DFT results

At the DFT-r2SCAN level, a (33-1)-oriented surface of monoclinic Al2GaP3 (Cc) (outermost layer Al2GaP3, subsurface Al2GaP3, from the bulk band edges) shows a VBM depth below vacuum of 5.82 eV. According to DFT-HSE06, a (100)-oriented surface of tetragonal ZnHgS2 (P-4m2) (outermost layer ZnS, subsurface HgS, from the bulk band edges) has a VBM depth below vacuum of 6.14 eV.